Simulation summary

formula & symmetry & case & method & remark & result \\
\hline
LuLaS$_{3}$ & Pnma & - & PBEsol & - & hole eff. mass (directional harmonic avg.) 0.466 m₀ \\
AlBN$_{2}$ & Pmm2 & under 4 GPa pressure & rev-vdW-DF2 & - & hole eff. mass (directional harmonic avg.) 1.204 m₀ \\
AgCuAsO$_{3}$ & Pc & - & BEEF-vdW & doubtful & hole eff. mass (directional harmonic avg.) 3.175 m₀ \\
TaCsAs$_{2}$O$_{8}$ & C2/m & under biaxial strain of -0.5% in the (010) plane & PBEsol & doubtful & hole eff. mass (directional harmonic avg.) 4.469 m₀ \\
SrCaS4 & P4/nbm & - & r2SCAN & - & hole eff. mass (directional harmonic avg.) 0.492 m₀; 50th-percentile optical transition energy 6.519 eV \\
Cs2GeClBr3 & Immm & -1% biaxial strain in the (001) plane & SCAN & - & hole eff. mass (directional harmonic avg.) 0.188 m₀ \\
C$_{4}$H$_{7}$I$_{2}$NTe$_{2}$ & Cc & uniaxial strain ∥ [001]: +2.4% & r2SCAN & - & hole eff. mass (directional harmonic avg.) 2.988 m₀; total energy per atom referenced to zero strain 0.317 meV per atom; axial stress under uniaxial loading (tensile positive) 0.237 GPa \\
C$_{14}$H$_{12}$F$_{4}$Br$_{2}$N$_{2}$ & P2$_{1}$/c & - & r2SCAN+D3(BJ) & doubtful: the cell isn't fully relaxed & hole eff. mass (directional harmonic avg.) 4.364 m₀ \\
TeAsI & P3m1 & - & SCAN & - & hole eff. mass (directional harmonic avg.) 0.507 m₀ \\
BiInNa$_{2}$Br$_{6}$ & R3 & - & r2SCAN & - & hole eff. mass (directional harmonic avg.) 0.845 m₀; polycrystalline shear modulus in the Voigt-Reuss-Hill approximation 5.35 GPa; aggregate Young's modulus Y (VRH) 14.54 GPa; elastic constant C$_{11}$ 23.64 GPa; elastic constant C$_{12}$ 14.62 GPa \\
Cd$_{2}$Mg$_{2}$RbKCs$_{2}$Sb$_{4}$ & Fmm2 & - & LAK & - & hole eff. mass (directional harmonic avg.) 0.417 m₀ \\
Ge$_{4}$H$_{6}$Cl$_{10}$Si$_{4}$ & P$\bar{1}$ & - & r2SCAN+D3(BJ) & doubtful & hole eff. mass (directional harmonic avg.) 1.835 m₀ \\
ordered Hf$_{0.8}$Zr$_{0.2}$Se$_{2}$ & - & freestanding sheet, +1.5% in-plane biaxial strain & r2SCAN & - & hole eff. mass (directional harmonic avg.) 0.207 m₀; total energy per atom referenced to zero strain 5.006 meV per atom; mean in-plane stress (σ$_{xx}$ + σ$_{yy}$)/2 (negative in compression) 1.256 N/m \\
Zn$_{4}$O$_{3}$S & I$\bar{4}$2m & uniaxial strain ∥ [110]: -1.6% & PBEsol & - & hole eff. mass (directional harmonic avg.) 0.381 m₀; total energy per atom referenced to zero strain 1.235 meV per atom; axial stress under uniaxial loading (tensile positive) -1.711 GPa \\
RuTiO$_{3}$ & R3c & - & vdW-DF2 & doubtful & hole eff. mass (directional harmonic avg.) 1.929 m₀ \\
C4Cl6Ge2O4Ru & P21/c & at 1 GPa & optPBE-vdW & doubtful & hole eff. mass (directional harmonic avg.) 3.986 m₀ \\
B2PAs & R3m & -1.2% biaxial strain in the (10-10) plane & r2SCAN-L & - & hole eff. mass (directional harmonic avg.) 0.257 m₀; total energy per atom referenced to zero strain 4.758 meV per atom; average in-plane stress (tensile positive) -4.882 GPa \\
Ti$_{2}$Al$_{2}$O$_{7}$ & C2/m & - & PBEsol & - & hole eff. mass (directional harmonic avg.) 1.494 m₀ \\
MoSeTe & Cm & under biaxial strain of -1.5% in the (100) plane & rev-vdW-DF2 & doubtful & hole eff. mass (directional harmonic avg.) 0.892 m₀ \\
Cu2ZnSnS4 & I-4 & at 16 GPa & PBEsol & - & hole eff. mass (directional harmonic avg.) 0.288 m₀ \\
Al$_{5}$InP$_{6}$ & C222 & - & r2SCAN & - & hole eff. mass (directional harmonic avg.) 0.354 m₀ \\
InGaZnO4 & R3m & +0.5% biaxial strain in the (10-10) plane & mBJ & doubtful & hole eff. mass (directional harmonic avg.) 1.798 m₀ \\
LuSiO & R$\bar{3}$m & - & PBEsol & - & hole eff. mass (directional harmonic avg.) 0.544 m₀ \\
Au$_{2}$SiSe$_{3}$ & Cc & - & LDA & doubtful & hole eff. mass (directional harmonic avg.) 0.615 m₀ \\